Computed values

crystal  system  method  remark  result
4-atom Bi cluster on the Ir(111) surface  unreacted on the surface  DFT-PBEsol  the same calculation in r2SCAN+rVV10 missed its lab check  energy of the heaped or upright form less the flat-lying form 2.94 eV
the aqueous cleavage of the Si-C bond of Si(OH)3-CH3 (a cluster model of a low-k organosilicate) by acid hydrolysis with H3O⁺  4 further explicit waters, etchant at 1 mol/L, dissociative path  r2SCAN-D4/SMD//B3LYP-D4  this method missed its lab check; a structure keeps a stray imaginary mode; probably too high, as the hydronium must stay beside the bond  Gibbs energy of the first transition state relative to the separated reactants (Si-C breaks and H transfer, 25 °C) 151.4 kJ/mol